CCSD(T)//PBE0-D3(BJ) gives the gas-phase reaction HfFCl3 → HfFCl2 + Cl (remark: not checked against measurements) a bond dissociation energy at 298 K (as an enthalpy) of 503.8 kJ mol⁻¹.

HSE06 on r²SCAN geometries gives an O atom (bonded to 3 Zn; 3.50 Å from the defect) at an O vacancy holding one H (charge -1; as H on metal; the missing O was bonded to 4 Zn; nearest metals Zn at 1.1 Å, Zn at 1.6 Å, Zn at 2.2 Å, Zn at 3.2 Å and Zn at 3.3 Å) in amorphous In-Ga-Zn oxide (In:Ga:Zn = 1:1:4) (remark: such values missed their lab check; a learned potential made the glass; metals trap two of the electrons, and in HSE06 such forms are almost never as stable as charge +1; includes a lasting rearrangement of the glass) a ¹⁷O QCC (C_Q) of 4.36 MHz.

r²SCAN-D4//ωB97X-D3(BJ) gives dissociative electron attachment to gas-phase CHFClI yielding CHClI⁻ + F (remark: not checked against measurements) a thermodynamic threshold energy at 0 K of 2.88 eV.

r²SCAN+rVV10 gives a surface Ti atom (bonded to 5 O, and to N of the adsorbate; 1.0 Å below the adsorbate-free surface's top heavy atom) beside the adsorbed product of the step Hf(NMe2)4 → Hf(NMe2)3* + NMe2* on clean rutile TiO2(110) (coverage 0.87 per nm²) (remark: the product may have lower forms) a shortest Ti–O bond of 1.95 angstrom, a longest Ti-O bond distance of 2.30 angstrom and a substrate–adsorbate bond distance d(Ti–N) of 1.89 angstrom.

rev-vdW-DF2 gives the band of the O-H stretch of hydrogen-bonded OH bonded to Si (the highest in wavenumber of 3 such; one mode per cell) at the reacting site after the step O-H* + Hf(NEtMe)4 → O-Hf(NEtMe)3* + HNEtMe on amorphous SiO2 with 4.1 OH per nm² (1.5 nm² cell) (remark: one small patch, and a learned potential made the glass; the product may have lower forms) a mean internuclear distance r of the bonds taking part in the stretch of 0.995 angstrom.

PBE0-D3(BJ)/SMD//B3LYP-D4 gives H3O⁺-mediated Si–N hydrolysis in the SiN_x cluster model Si(NHSiH3)(NH2)2-NHSiH3 in aqueous acid (3 further explicit waters, etchant at 1 mol/L, an alternative to the lowest path found, associative path) (remark: this method missed its lab check; ωB97M-V's Si-N barriers are far below those from measured etch rates) a largest free energy barrier at 25 °C measured from the reactants or any preceding minimum of 69.1 kJ mol⁻¹.

CCSD(T)//ωB97X-D3(BJ) gives the gas-phase dissociative ionization e⁻ + Hf(OH)2 → Hf(OH)⁺ + OH + 2 e⁻ (remark: not checked against measurements) a thermodynamic threshold energy at 0 K of 12.17 eV.

r²SCAN+rVV10 predicts that the reaction O-H* + SiMe3(NMe2) → O-SiMe3* + HNMe2 (first ligand exchange) on hydroxylated α-Al2O3(0001), with 5.1 terminal OH and 5.1 bridging OH per nm² (1.37 nm² cell) has a R(H-N) in the transition-state geometry, new bond of 1.12 angstrom, a R(Si-O) in the transition-state geometry, new bond of 2.33 angstrom, a transition-state interatomic distance of the O–H bond broken in the reaction of 1.42 angstrom, a transition-state interatomic distance of the Si–N bond broken in the reaction of 1.87 angstrom and a lower-bound estimate of the transition structure's imaginary frequency of 205 cm-1.